Computed values

cyclo[CH(CH<sub>2</sub>CH<sub>3</sub>)CH<sub>2</sub>CH<sub>2</sub>CH<sub>2</sub>CH<sub>2</sub>]_ads → cyclo[C(CH<sub>2</sub>CH<sub>3</sub>)CH<sub>2</sub>CH<sub>2</sub>CH<sub>2</sub>CH<sub>2</sub>]_ads + H_ads at the ruthenium (10-15) surface was studied in r²SCAN+rVV10//rev-vdW-DF2 (remark: not checked against measurements), where its reaction energy with each species adsorbed separately equals -0.43 eV. Within RPBE//rev-vdW-DF2, the elementary step CH<sub>3</sub>N* → CH<sub>3</sub>* + N* over the silicon-terminated (021) facet of C49-phase TiSi<sub>2</sub> (axis convention a < c < b) (remark: not checked against measurements) is found to have a reaction energy with each species adsorbed separately of -0.68 eV. The reaction EtSH → SEt* + H* (by S-H scission, opening one of the surface's Si-N bonds; EtSH = ethanethiol) on amorphous Si<sub>3</sub>N<sub>4</sub>, surface groups: 4.3 NH<sub>2</sub>/nm² + 4.3 NH/nm² (1.16 nm² cell) was studied in r²SCAN+rVV10 (remark: not checked against measurements; its edge-sharing tetrahedra may be unusually reactive; one patch of a glass that a learned potential made; the slab has a lower form), where its reaction energy from the separated reactants to the adsorbed products equals -0.55 eV. the reaction TaCp(CO)3* → TaCp(CO)2* + CO* on Al-terminated Al3Ta(110) was studied in rev-vdW-DF2 (remark: this method puts whole depositions too far uphill), where its reaction energy with each species adsorbed separately equals -0.15 eV.